{"compound": "Hf2CSi", "space_group": "P63/mmc", "method": "PET-OMat-S (machine-learned potential)", "lowest zone-centre optic mode frequency (negative when imaginary) [cm^-1]": 61.12}
{"compound": "In5NP4", "space_group": "Cm", "system": "neutral V_P (site 3 of 4), 30-atom host supercell, chemical potentials taken from the elemental phases", "method": "optPBE-vdW", "remark": "doubtful: it includes the strain energy of another functional's geometry", "E_form [eV]": 1.71}
{"compound": "V6MnIn", "space_group": "Pm-3", "system": "neutral In vacancy, 32-atom cell", "method": "MS-PBEl", "density of electronic states g(E) within roughly 0.4 eV on either side of the Fermi level [states/eV per atom]": 1.174}
{"compound": "YZn4Ga2", "space_group": "Cmmm", "method": "LDA", "density of electronic states g(E) within roughly 0.2 eV on either side of the Fermi level [states/eV per atom]": 0.290}
{"compound": "SrCsSbBr6(11-20) surface", "space_group": "P312", "system": "15.2 Å thick layer", "method": "r²SCAN", "remark": "doubtful: the cells may differ in a second way, such as a distortion that only some of them made, so their differences needn't come from the stated change", "calculated bandgap energy [eV]": 3.03}
{"compound": "SnGe", "space_group": "R-3m", "system": "Si_Sn (next to 4 Ge), on 1 of 16 sublattice sites", "method": "rev-vdW-DF2", "density of electronic states g(E) within roughly 0.4 eV on either side of the Fermi level [states/eV per atom]": 0.144}
{"compound": "Hg3Cd3MgS7", "space_group": "P1", "system": "Al_Hg (site 1 of 3), on 1 of 6 sublattice sites", "method": "SCAN+rVV10", "remark": "doubtful: it includes the strain energy of another functional's geometry", "energy of substitution [eV]": -1.86}
{"compound": "alpha-W2La2O9", "system": "Hf_La (site 2 of 2), on 1 of 4 sublattice sites", "method": "SOGGA", "total magnetization of the cell [μB]": 0.999, "maximum local spin moment [μB]": 0.489}
{"compound": "WTa2B2(100) surface", "space_group": "P4/mbm", "system": "12.1 Å thick layer", "method": "vdW-DF3-opt1", "workfunction [eV]": 4.51}
{"compound": "GaInZn", "system": "(001)-oriented slab, around 12 Å in thickness, indices relative to the ordered structure's axes, outermost Ga exchanged for Pb", "method": "HSE06", "density of electronic states g(E) within roughly 0.2 eV on either side of the Fermi level [states/eV per atom]": 0.325}
{"compound": "Os4Si3Ge", "space_group": "R3", "method": "GW (G₀W₀@PBEsol)", "median optical transition energy [eV]": 3.735}
{"compound": "Al8ZnNi6", "space_group": "R-3", "method": "optB86b-vdW", "density of electronic states g(E) within roughly 0.4 eV on either side of the Fermi level [states/eV per atom]": 0.321}
{"compound": "Cu3Au-type Ni3Pt", "system": "Cu_Ni, on 1 of 24 sublattice sites", "method": "SevenNet-l3i5 (machine-learned potential)", "energy of substitution [eV]": -0.04}
{"compound": "cubic BN", "system": "Co_B, with 3.7% cobalt", "method": "r²SCAN", "total magnetization of the cell [μB]": 2, "maximum local spin moment [μB]": 1.489}
{"compound": "Bi2AgPd9", "space_group": "P4/mmm", "system": "Au_Pd (site 2 of 4), on 1 of 18 sublattice sites", "method": "MS-B86bl", "density of electronic states g(E) within roughly 0.4 eV on either side of the Fermi level [states/eV per atom]": 0.588}
{"compound": "FeV2S4", "space_group": "Pm", "method": "GGA-PBEsol", "density of electronic states g(E) within roughly 0.4 eV on either side of the Fermi level [states/eV per atom]": 0.583, "E_mix (ref. V3S4 and Fe3S4, both P63/m) [meV/atom]": -11.95}
{"compound": "Ir4RuW5", "space_group": "P4/mmm", "method": "GGA-PBEsol", "average volume per atom [Å3/atom]": 14.7}
{"compound": "ZrTi6VN4", "space_group": "Amm2", "system": "neutral Ti vacancy (site 2 of 3), 24-atom cell", "method": "PBEsol+DMFT", "largest long-lived d-shell local moment in the paramagnetic state [μB]": 0.266, "maximum short-time (τ = 0) d-shell moment [μB]": 1.896}
{"compound": "AuUCsTe3(110) surface", "space_group": "Cmcm", "system": "4.2 Å thick layer", "method": "r²SCAN", "IP [eV]": 4.41}
{"compound": "Ba2Pt5Au5", "space_group": "Pmmm", "system": "Hg substituting for Au (next to 2 Au and 4 Pt), 10% Hg", "method": "HSE06", "density of electronic states g(E) within roughly 0.4 eV on either side of the Fermi level [states/eV per atom]": 0.278}
{"compound": "BiMnCuSe3(100) surface", "space_group": "P21/m", "system": "15.1 Å thick layer", "method": "HSE06", "remark": "not the ground state", "IP [eV]": 4.81}
{"compound": "ScRb3Br6", "space_group": "R-3", "system": "Se_Br, on 1 of 18 sublattice sites", "method": "r²SCAN", "calculated largest spacing between adjacent energy levels near the Fermi level [eV]": 1.388, "calculated energy separation between the highest filled and lowest empty states [eV]": 1.161}
{"compound": "Sn2AgPd(10-10) surface", "space_group": "P-3m1", "system": "10.8 Å thick layer", "method": "r²SCAN", "surface energy per unit area [J/m²]": 0.82}
{"compound": "MnSc3S6", "space_group": "R3", "system": "Pb_Sc (site 1 of 3), on 1 of 9 sublattice sites", "method": "r²SCAN", "energy of substitution [eV]": 4.73}
{"compound": "Ca2ZnSi", "space_group": "Fm-3m", "method": "WC", "calculated bandgap energy [eV]": 0.00}
{"compound": "SrNiSi2", "space_group": "R3m", "method": "PET-OMat-S (machine-learned potential)", "average volume per atom [Å3/atom]": 19.5}
{"compound": "Ga3Pd4Y2Ge", "space_group": "P-4m2", "system": "neutral V_Pd (site 2 of 3), cell size N_atoms = 30", "method": "HSEsol", "density of electronic states g(E) within roughly 0.4 eV on either side of the Fermi level [states/eV per atom]": 0.395}
{"compound": "Ni2AgSn", "space_group": "Ama2", "system": "(100) surface, 8.8 Å film", "method": "MS0", "remark": "doubtful: it includes the strain energy of another functional's geometry", "surface energy per unit area [J/m²]": 1.05}
{"compound": "CaCs2Cl2I2", "space_group": "I4/mmm", "system": "Br_I, on 1 of 10 sublattice sites", "method": "GGA-PBEsol", "energy of substitution [eV]": -0.43}
{"compound": "Bi3Sb3Se4S2Te3", "space_group": "P1", "method": "rev-vdW-DF2", "E_f [eV per atom]": -0.26}
{"compound": "L12 Fe3Ga", "space_group": "Pm-3m", "system": "Si substituting for Fe, 1 in 24", "method": "GGA-PBEsol", "mean dopant-site bond length (CN = 12) [angstrom]": 2.539, "per-atom volume change ΔV/V0 [%]": -0.414}
{"compound": "α-Pd3Nb", "system": "Hf_Pd (site 1 of 2), on 1 of 27 sublattice sites", "method": "r²SCAN", "density of electronic states g(E) within roughly 0.4 eV on either side of the Fermi level [states/eV per atom]": 0.522}